{"compound": "hydroxylated β-Ga2O3(010) with 5.8 terminal and 5.8 bridging OH/nm²", "system": "reaction O-SnMe3* + H2O → O-SnMe2(OH)* + CH4 (co-reactant's ligand exchange; following O-H* + SnMe4 → O-SnMe3* + CH4; the grafted Sn is bonded to one O of the surface), 1.37 nm² cell", "method": "transition-state theory on rev-vdW-DF2//r2SCAN+rVV10", "remark": "r2SCAN+rVV10 missed its lab check on barriers", "log10 of the rate constant in s⁻¹ from the adsorbed state at 300 °C": 1.4, "log10 of the rate constant in s⁻¹ from the adsorbed state at 400 °C": 3.0}
{"compound": "w-AlN", "system": "(Mg_Al–H_i) defect complex, net spin 1 μB at charge +1 and 0 μB at charge 0", "method": "r2SCAN meta-GGA", "remark": "one charge would lose its carrier to a band; such values missed their lab check", "effective phonon energy ħΩ in charge state +1, along the +1/0 configuration coordinate [meV]": 42, "reorganization energy in charge state 0, from the optimized geometry of charge state +1 [eV]": 0.36, "Huang-Rhys parameter for charge state 0, from the relaxed geometry of charge state +1": 4.3, "effective phonon energy ħΩ in charge state 0, along the +1/0 configuration coordinate [meV]": 63, "PL band width W(0 K) for electron capture by the +1 state [eV]": 0.46}
{"compound": "AlRu", "space_group": "Pm-3m, No. 221", "system": "pair of carbon and nitrogen interstitials, CsCl type structure, 108-site supercell, 3.61 Å apart, sharing 1 host neighbour, C beside 2 Al and 4 Ru, N beside 2 Al and 4 Ru", "method": "PBEsol on rescaled r2SCAN geometries", "remark": "not checked against measurements", "binding energy of the complex (positive if association is favoured) [eV]": -0.060}
{"compound": "wurtzite GaN", "system": "(In_Ga–V_N) defect complex, charge +2, spin 1/2, about Cs symmetry, nucleus: Ga with 4 N at 1.92 to 1.95 Å, 3.22 Å from the atom with the most spin", "method": "HSE06 hybrid DFT", "remark": "rough, as it's sensitive to the k-mesh; the isotropic part lacks core polarization", "⁶⁹Ga isotropic hyperfine coupling [MHz]": 23.0, "b(⁶⁹Ga) (axial hf term, A∥ = a + 2b) [MHz]": 0.89}
{"compound": "amorphous oxide with a metal composition of In:Ga:Zn = 5:1:6", "system": "In atom (with a share of the trapped electrons; neighbours O at 2.13, 2.27, 2.27, 2.28 and 2.37 Å; nearest metal Zn at 2.94 Å; 2.2 Å from the defect) at an O vacancy (charge 0; the missing O was bonded to 3 In; nearest metals In at 1.5 Å, In at 2.2 Å, In at 2.6 Å, In at 3.5 Å and Zn at 3.5 Å)", "method": "r2SCAN meta-GGA", "remark": "not checked against measurements; a learned potential made the glass; includes a lasting rearrangement of the glass; with the core hole its sign may differ", "In 1s binding energy shift without final-state effects, relative to the In average in the defect-free film [eV]": 0.49, "initial-state ΔBE(In 1s) vs. the same atom without the defect [eV]": 0.46}
{"compound": "amorphous Ga-Zn-O with Ga:Zn = 1:5", "system": "O atom (of a hydroxyl; neighbours Zn at 2.02 Å (which has 4 O), Zn at 2.11 Å (5 O), Zn at 2.12 Å (4 O); H at 0.968 Å; 0.97 Å from the defect) at interstitial H (charge +1; as a hydroxyl; nearest metals Zn at 2.3 Å, Zn at 2.4 Å, Zn at 2.5 Å, Zn at 2.7 Å and Zn at 2.7 Å)", "method": "r2SCAN with half a core hole", "remark": "such values missed their lab check; a learned potential made the glass; includes a lasting rearrangement of the glass", "oxygen K-edge absorption threshold shift ΔE relative to the same atom in the absence of the defect [eV]": 2.28, "ΔE_centroid (O K-edge XAS, relative to the same atom without the defect) [eV]": 1.04}
{"compound": "O-precovered Ru(0001) (0.25 ML, hcp sites, 2×2)", "system": "O atom (in C13H17HfO; bonded to C and Hf) of reacted Hf(MeCp)2Me(OMe) (split into C13H17HfO (on O) and CH3 (on Ru)), coverage 0.57 per nm²", "method": "r2SCAN ΔSCF on r2SCAN+rVV10 geometries", "remark": "not checked against measurements; other products may be lower", "core-level O 1s binding-energy shift (relative to O bonded to C and Hf in gaseous Hf(MeCp)2Me(OMe), after adding the adsorbate-free surface's work function) [eV]": -0.28, "initial-state part of the O 1s shift (relative to O bonded to C and Hf in gaseous Hf(MeCp)2Me(OMe), after adding the adsorbate-free surface's work function) [eV]": 1.53, "final-state (screening) part of the O 1s shift (relative to O bonded to C and Hf in gaseous Hf(MeCp)2Me(OMe), after adding the adsorbate-free surface's work function) [eV]": -1.81}
{"compound": "cyclo[C(CH2CH3)(SiCl2)CHCHCHCH](ads) → EtCp(ads) + SiCl2(ads) on NiSi(010) with Ni/Si termination (b < a < c setting)", "method": "r2SCAN+rVV10//rev-vdW-DF2", "remark": "the same calculation in rev-vdW-DF2 missed its lab check", "activation energy from the adsorbed reactant [eV]": 1.17}
{"compound": "monoclinic HfO2", "system": "(W_Hf–V_Hf) defect complex, charge -3, spin 1/2, about C1 symmetry, nucleus: Hf with 7 O at 1.92 to 2.32 Å, 3.98 Å from the atom with the most spin", "method": "HSE06 hybrid DFT", "remark": "hardly checked against measurements for such a metal; the isotropic part lacks core polarization", "A_iso(¹⁷⁷Hf) [MHz]": 4.64, "¹⁷⁷Hf dipolar HFC A_dip (A∥ = A_iso + 2A_dip) [MHz]": 0.35}
{"compound": "amorphous In-Ga-O with In:Ga = 3:1", "system": "O atom (neighbours Ga at 1.85 Å (which has 4 O), In at 2.12 Å (5 O), In at 2.14 Å (7 O)), defect-free, quenched sample 5", "method": "r2SCAN meta-GGA", "remark": "not checked against measurements; a learned potential made the glass", "O 1s binding energy shift without final-state effects, relative to the O average in the defect-free film [eV]": -0.10}
{"compound": "4H-CSi", "system": "(B_Si–F_i) defect complex, 4H polytype, charge -1, spin 1/2, on the quasi-cubic site of Si, about C1 symmetry, nucleus: Si with 4 C at 1.80 to 1.91 Å, 1.8 Å from the atom with the most spin", "method": "PBEsol on HSE06 geometries", "remark": "this charge is never the stable one; the isotropic part lacks core polarization", "²⁹Si a_iso [MHz]": -16.1, "anisotropic HF interaction constant b for ²⁹Si (defined by A∥ = a + 2b) [MHz]": -2.57}
{"compound": "O vacancy with added S near the interface of SiO2 on Si0.75Ge0.25(001) strained to Si", "system": "0.3 Å into the Si0.75Ge0.25 from interface 1", "method": "r2SCAN meta-GGA", "remark": "one site in one model; shallow levels aren't counted", "equilibrium defect charge state across the full band gap of Si0.75Ge0.25 [e]": 0.00}
{"compound": "reaction Pt(MeCp)(CH3)3* + O* → Pt(MeCp)(CH2)(CH3)2* + OH* on Pt(111)", "method": "harmonic transition-state theory on RPBE//rev-vdW-DF2", "remark": "an adsorbate's ring lies on the surface, and has nearly left its metal", "log10 of the reverse rate constant in s⁻¹ at 300 °C, per site at unit coverages": 0.4}
{"compound": "OH* on Rh(211) at an acac precoverage of 1.7 nm⁻²", "system": "1.78 nm² cell, acac: acetylacetonate", "method": "optB88-vdW//rev-vdW-DF2", "remark": "the same calculation in rev-vdW-DF2 missed its lab check on clean surfaces; the clean surface's cell may differ in width", "coverage-induced change in adsorption energy from the clean surface (positive if weaker) [eV]": 0.02}
{"compound": "HfN", "space_group": "Fm-3m, No. 225", "system": "Pt dopant at an Hf lattice site, cation-plane coherent TB on (111),", "method": "r2SCAN meta-GGA", "Bader charge on Pt at the site closest to the fault plane [e]": -0.30, "dNN(Pt), site closest to fault plane [Å]": 2.204, "Bader charge on Pt in the bulk-like region far from the fault [e]": -0.19, "Pt nearest-neighbour distance far from the fault plane [Å]": 2.063, "relaxation volume far from the fault [Å^3]": 6.5}
{"compound": "amorphous InGaZnO4 with 6.9 OH/nm²", "system": "band of the O-H stretch of OH bonded to Ga and In (one mode per cell) at the reacting site before the step O-H* + SiH3(NiPr2) → O-SiH3* + HNiPr2, 1.2 nm² cell", "method": "r2SCAN+rVV10", "remark": "not checked against measurements; one small patch, and a learned potential made the glass", "per-cell infrared absorption intensity for light polarized normal to the surface [km/mol]": 14}